Simulation summary

compound, space group, case, method, remark, electron affinity [eV]
Pt₂ZrSe₅Te, No. 8, "nanosheet, 3 layers", rVV10, doubtful, 4.70
SnAgCsCl₆, No. 149, "(112̄0) face, 6.8 Å film", DFT-PBEsol, -, 4.93
Cd₂KCsP₂, No. 164, "(112̄0) face, 4.4 Å film", DFT-r2SCAN, -, 0.92
ordered W₀.₅Mo₀.₅O₃, No. 6, "nanosheet, 2 layers", rev-vdW-DF2, doubtful, 8.36
BaGeAs₂, No. 122, "(110) face, 15.8 Å film", DFT-HSE06, -, 2.88
PuBr3-type neodymium bromide, -, "nanosheet, 1 layer", r2SCAN+D3(BJ), -, 6.05
CsBr2, I4/mmm, "(110) surface, 10.3 Å film", HISS+SOC, -, 2.99
CdSnGe2O6, C2/c, "(001) surface, 10.5 Å film", DFT (LDA), -, 4.36